formula & space group & system & functional & result \\
\hline
NiSc2O5 & P-1, triclinic & - & r²SCAN+U & largest local moment 0.95 μ_B; μ_0M 0.00 T; min(E_non-FM) − E_FM -3 meV per magnetic atom \\
ZrTiGe2N5 & Cmcm & - & DFT-r2SCAN & cell volume per atom 10.2 Å^3/atom \\
BaRuF5 & P2_1/c, monoclinic & - & DFT-r2SCAN & bulk elastic modulus 48 GPa \\
chalcopyrite BeSiN2 & - & (110) slab & DFT-r2SCAN & surface formation energy 2.72 J/m^2 \\